Simulation summary

crystal  symmetry  system  method  result  measured
CdSe  Fm-3m, no. 225  -  DFT (r2SCAN)  unit-cell parameter a 5.686 angstrom; density 6.917 g/cm^3; mean nearest-neighbour distance 2.843 angstrom; mean nearest-neighbour (NN) distance of cadmium for a coordination number of 6 2.843 angstrom  CdSe (P63mc): density = 5.74 g/cm³ (300 K)
Nb2O5  C2/m  -0.8% uniaxial strain along [100]  DFT (r2SCAN)  unit-cell parameter a 8.277 angstrom; lattice constant b 6.810 angstrom; c-axis lattice parameter 5.421 angstrom; density 3.657 g/cm^3; mean nearest-neighbour distance 1.851 angstrom; shortest O–X distance (X in the first shell) 1.812 angstrom  unstrained Nb2O5 (phase not stated): density = 4.5 g/cm³
rocksalt SnSe  Fm-3m, no. 225  uniaxial [111] strain of -4.5%  DFT (PBEsol)  unit-cell parameter a 5.919 angstrom; density 6.349 g/cm^3; mean nearest-neighbour distance 2.959 angstrom; shortest Se–X distance (X in the first shell) 2.959 angstrom; longest center-to-vertex distance in the Se coordination polyhedron 2.959 angstrom; ⟨ε⊥⟩ 1.643 %  unstrained SnSe (cF8, Fm-3m): a = 6.02 Å; unstrained SnSe (Pnma): density = 6.18 g/cm³ (theoretical (fully dense) density)
Hf2TiS6  P-3m1  -2% biaxial strain in the (0001) plane  HSE06+D3  unit-cell parameter a 3.478 angstrom; c-axis lattice parameter 17.99 angstrom; density 5.263 g/cm^3; mean nearest-neighbour distance 2.477 angstrom; shortest Ti–X distance (X in the first shell) 2.428 angstrom; longest center-to-vertex distance in the Ti coordination polyhedron 2.428 angstrom  -